DFT results

When Zn2Cd2S2SeTe (space group Aem2) is calculated with PBE0, the median energy of optical transitions is 6.885 eV.

We ran MS0 on anatase TiO2 and found that its median energy of optical transitions is 6.087 eV.

We ran r2SCANh on HfV2WO10 (hafnium vanadium tungsten oxide) (space group P4, tetragonal) and found that its median energy of optical transitions is 6.528 eV.

When Cu3AgZn2Si2Te8 (space group C2, monoclinic) is calculated with TASK, the median energy of optical transitions is 4.606 eV.

We ran r²SCAN on KBaP (potassium barium phosphide) (space group F-43m, cubic) and found that its median energy of optical transitions is 3.869 eV.

When K2Au2ZrTe4 (potassium gold zirconium telluride) (space group C222, orthorhombic) is calculated with LDA, the median energy of optical transitions is 2.879 eV.

When Sr4Ga6O12S (space group I-43m, cubic) is calculated with GGA-PBEsol, the median energy of optical transitions is 8.519 eV.

We ran GGA-PBEsol on Zn5HgSe6 (zinc mercury selenide) (space group P1, triclinic) and found that its median energy of optical transitions is 3.845 eV.

When Xe (space group Im-3m, cubic) is calculated with G0W0+BSE, the median energy of optical transitions is 10.92 eV.

We ran GGA-PBEsol on Ba2SrIn3Ge3H3 (space group R3) and found that its median energy of optical transitions is 2.290 eV and its directionally averaged hole effective mass (harmonic mean) is 0.751 m_e.

We ran GGA-PBEsol on ordered W0.75Mo0.25O3 (space group I4mm, tetragonal) (-1.2% [100] uniaxial strain) and found that its median energy of optical transitions is 4.449 eV, its energy relative to the unstrained structure is 3.090 meV/atom and its uniaxial stress (tension positive) is -5.778 GPa.

We ran SOGGA on Mg2SnZnO4 (space group P2/m) (at 16 GPa) and found that its median energy of optical transitions is 4.470 eV.

When Ca2HfGeO6 (space group I4/m, tetragonal) is calculated with r²SCAN, the median energy of optical transitions is 9.525 eV.

When Cs2AgSbF6 (space group Fm-3m, cubic) is calculated with r²SCAN, the median energy of optical transitions is 9.557 eV.

When ordered Cd0.75Mg0.25S0.75Se0.25 (space group P4/mmm, tetragonal) is calculated with r²SCAN, the median energy of optical transitions is 5.170 eV.

When 2H-YCuO2 (space group P63/mmc) is calculated with HSE06+BSE, the median energy of optical transitions is 6.418 eV.

We ran r²SCAN on Ca2Ga2O5 (calcium gallium oxide) (space group Ima2, orthorhombic) and found that its median energy of optical transitions is 9.666 eV.

When InGa4AlP6 (indium gallium aluminum phosphide) (space group Pmm2, orthorhombic) is calculated with GGA-PBEsol, the median energy of optical transitions is 4.328 eV.

When LaIn2BiSe4 (lanthanum indium bismuth selenide) (space group P2/m, monoclinic) ((010) biaxial strain, ε = +2.4%) is calculated with r²SCAN, the median energy of optical transitions is 3.124 eV, the energy relative to the unstrained structure is 7.155 meV/atom and the average of the two in-plane principal stresses (tension taken as positive) is 1.550 GPa.

We ran GGA-PBEsol on α-WO3 (space group P4/ncc, tetragonal) (+0.75% [001] uniaxial strain) and found that its median energy of optical transitions is 4.457 eV and its uniaxial stress (tension positive) is 1.425 GPa.

We ran GGA-PBEsol on alpha-Li3N and found that its median energy of optical transitions is 3.493 eV and its energy difference ΔE with respect to the Pm-3m phase is -10.53 meV/atom.

We ran r2SCAN+rVV10 on SrPbZn2O2S2 (space group P3m1, trigonal) (-2.4% [11-20] uniaxial strain) and found that its median energy of optical transitions is 6.261 eV, its energy relative to the unstrained structure is 3.055 meV/atom and its uniaxial stress (tension positive) is -2.076 GPa.

We ran Hartree-Fock on Ba2CdSe2F2 (space group P-4m2, tetragonal) (+3.6% shear deformation between [100] and [001]) and found that its median energy of optical transitions is 13.72 eV.

When Ga2SiSe (space group I-42d, tetragonal) (+4.5% shear deformation between [100] and [001]) is calculated with r²SCAN, the median energy of optical transitions is 3.928 eV, the energy relative to the unstrained structure is 6.939 meV/atom and the shearing stress (τ) is 2.143 GPa.

When LaInO3 (space group Pm-3m) is calculated with HLE17 (remark: doubtful), the median energy of optical transitions is 5.323 eV.

We ran r2SCAN+rVV10 on β-PbO (space group Pbcm) and found that its median energy of optical transitions is 5.285 eV.

We ran mBEEF on NaGaTe2 (space group P-4m2) and found that its median energy of optical transitions is 4.710 eV.

We ran HSE on Ag2HfWO6 (silver hafnium tungsten oxide) (space group R3, rhombohedral) (remark: doubtful: two programs disagree under PBEsol) and found that its median energy of optical transitions is 8.802 eV.

We ran GGA-PBEsol on Cs2PdHgBr6 (cesium palladium mercury bromide) (space group I4/mmm, tetragonal) and found that its median energy of optical transitions is 1.879 eV.

When HfSn2PtS8 (hafnium tin platinum sulfide) (space group P3m1, trigonal) ((0001) biaxial strain, ε = +2.4%) is calculated with rev-vdW-DF2, the median energy of optical transitions is 3.741 eV, the energy relative to the unstrained structure is 12.08 meV/atom and the average of the two in-plane principal stresses (tension taken as positive) is 3.653 GPa.

We ran GGA-PBEsol on NaBrF2 (space group R-3m, rhombohedral) and found that its median energy of optical transitions is 7.767 eV.

When CsInBiH (cesium indium bismuth hydride) (space group P3m1, trigonal) ((0001) biaxial strain, ε = -2%) is calculated with sX-LDA, the median energy of optical transitions is 2.660 eV.